Calculated properties

the Hf₂TaC₂N(112̄0) surface (space group P3m1) (8.0 Å thick film) was studied in r2SCAN, where its average distance from each atom to its closest neighbor equals 2.150 Å, its distance between the top and bottom atomic planes of the slab equals 6.449 Å and its minimum nearest-neighbour distance equals 2.045 Å.
Within r2SCAN, the (001) surface of Ir3Co4 (space group I4/mmm) (12.2 Å film) is found to have an average distance from each atom to its closest neighbor of 2.491 Å, a distance between the top and bottom atomic planes of the slab of 9.679 Å and a minimum nearest-neighbour distance of 2.462 Å.
Within r2SCAN, the HfMoN₂(112̄0) surface (space group P6̄m2) (5.9 Å thick film) is found to have an average distance from each atom to its closest neighbor of 2.089 Å, a distance between the top and bottom atomic planes of the slab of 4.557 Å and a minimum nearest-neighbour distance of 2.013 Å.
the cadmium cyanamide(112̄0) surface (space group R3̄m) (5.3 Å thick film) was studied in HSE06, where its average distance from each atom to its closest neighbor equals 1.467 Å, its distance between the top and bottom atomic planes of the slab equals 3.544 Å and its minimum nearest-neighbour distance equals 1.218 Å.
Within PBEsol, a (10-10) film of CaZnPb (about 12 Å thick, with Ga for the outermost Zn) is found to have an average distance from each atom to its closest neighbor of 2.933 Å, a vertical height h between the lowest and highest atoms of 11.22 Å and a nearest-neighbour distance from a substitution site to the rest of the slab of 2.906 Å.
Within PBEsol, a (001) film of VW (about 9 Å thick ({110} on the underlying cubic axes), with Hf for the outermost V) is found to have an average distance from each atom to its closest neighbor of 2.643 Å, a vertical height h between the lowest and highest atoms of 6.964 Å and a nearest-neighbour distance from a substitution site to the rest of the slab of 2.651 Å.
the ordered Sn₀.₈Ge₀.₂Te(1 0 0) surface (space group I4) (14.7 Å thick film) was studied in HSE06, where its average distance from each atom to its closest neighbor equals 2.901 Å, its distance between the top and bottom atomic planes of the slab equals 13.86 Å and its minimum nearest-neighbour distance equals 2.687 Å.
the Mg₄Rh₂PtAu(101̄0) surface (space group R3̄m) (3.8 Å thick film) was studied in r2SCAN, where its average distance from each atom to its closest neighbor equals 2.565 Å, its distance between the top and bottom atomic planes of the slab equals 3.181 Å and its minimum nearest-neighbour distance equals 2.481 Å.
A (101)-cut slab of Nb₂Pt (thickness ≈ 12 Å, Hf substituted for the outermost Nb) was studied in PBEsol, where its average distance from each atom to its closest neighbor equals 2.650 Å, its vertical height h between the lowest and highest atoms equals 10.66 Å and its nearest-neighbour distance from a substitution site to the rest of the slab equals 2.626 Å.
the CeRuSi₃(1 0 0) surface (space group I4mm) (6.2 Å thick film) was studied in r2SCAN, where its average distance from each atom to its closest neighbor equals 2.490 Å, its distance between the top and bottom atomic planes of the slab equals 4.265 Å and its minimum nearest-neighbour distance equals 2.284 Å.
Within PBEsol, the (110) surface of UTi2O6 (space group C2/m) (10.3 Å film) is found to have an average distance from each atom to its closest neighbor of 1.899 Å, a distance between the top and bottom atomic planes of the slab of 9.367 Å and a minimum nearest-neighbour distance of 1.803 Å.
Within PBEsol, a (110) film of Ir2ZnAl (about 13 Å thick, with Co for the outermost Ir) is found to have an average distance from each atom to its closest neighbor of 2.517 Å, a vertical height h between the lowest and highest atoms of 10.73 Å and a nearest-neighbour distance from a substitution site to the rest of the slab of 2.438 Å.
Within HSE06+D3, a two-dimensional crystal of 4H-silver iodide (2L) is found to have an average distance from each atom to its closest neighbor of 2.870 Å, a vertical height h between the lowest and highest atoms of 11.48 Å and an average interlayer spacing of 7.413 Å.
the TiW(1 1 0) surface (space group Cmme) (6.4 Å thick film) was studied in r2SCAN, where its average distance from each atom to its closest neighbor equals 2.613 Å, its distance between the top and bottom atomic planes of the slab equals 5.033 Å and its minimum nearest-neighbour distance equals 2.552 Å.
The (311) surface of Po (space group Pm-3m) (6.0 Å film) was studied in r2SCAN, where its average distance from each atom to its closest neighbor equals 3.106 Å, its distance between the top and bottom atomic planes of the slab equals 3.994 Å and its minimum nearest-neighbour distance equals 3.055 Å.
The (110) surface of Ca2La3Ir2 (space group C2/m) (3.7 Å film) was studied in r2SCAN, where its average distance from each atom to its closest neighbor equals 2.734 Å, its distance between the top and bottom atomic planes of the slab equals 3.247 Å and its minimum nearest-neighbour distance equals 2.692 Å.
the BaScAuTe₃(1 1 0) surface (space group P2₁/m) (11.5 Å thick film) was studied in HSE06, where its average distance from each atom to its closest neighbor equals 2.894 Å, its distance between the top and bottom atomic planes of the slab equals 10.93 Å and its minimum nearest-neighbour distance equals 2.700 Å.
the MgZrPdAg(1 1 0) surface (space group F4̄3m) (18.6 Å thick film) was studied in r2SCAN, where its average distance from each atom to its closest neighbor equals 2.735 Å, its distance between the top and bottom atomic planes of the slab equals 17.54 Å and its minimum nearest-neighbour distance equals 2.560 Å.
Within HSE06, the (11-20) surface of CdAl4As4Se (space group R3m) (4.0 Å film) is found to have an average distance from each atom to its closest neighbor of 2.397 Å, a distance between the top and bottom atomic planes of the slab of 2.586 Å and a minimum nearest-neighbour distance of 2.359 Å.
Within r2SCAN, the VFePtPd(1 0 0) surface (space group I4̄m2) (5.6 Å thick film) (remark: doubtful) is found to have an average distance from each atom to its closest neighbor of 2.572 Å, a distance between the top and bottom atomic planes of the slab of 3.908 Å and a minimum nearest-neighbour distance of 2.462 Å.
the HfNbWC₃(112̄0) surface (space group P3m1) (6.3 Å thick film) was studied in r2SCAN, where its average distance from each atom to its closest neighbor equals 2.087 Å, its distance between the top and bottom atomic planes of the slab equals 4.739 Å and its minimum nearest-neighbour distance equals 2.002 Å.
the V₅RhPt₄(1 1 0) surface (space group P4/mmm) (7.6 Å thick film) was studied in r2SCAN, where its average distance from each atom to its closest neighbor equals 2.582 Å, its distance between the top and bottom atomic planes of the slab equals 5.682 Å and its minimum nearest-neighbour distance equals 2.477 Å.
The (110) surface of Pt3Ag7 (space group Pmm2) (4.6 Å film) was studied in r2SCAN, where its average distance from each atom to its closest neighbor equals 2.753 Å, its distance between the top and bottom atomic planes of the slab equals 2.673 Å and its minimum nearest-neighbour distance equals 2.602 Å.
Within r2SCAN, the (111) surface of CuSn2 (space group Fm-3m) (7.4 Å film) is found to have an average distance from each atom to its closest neighbor of 2.746 Å, a distance between the top and bottom atomic planes of the slab of 5.738 Å and a minimum nearest-neighbour distance of 2.666 Å.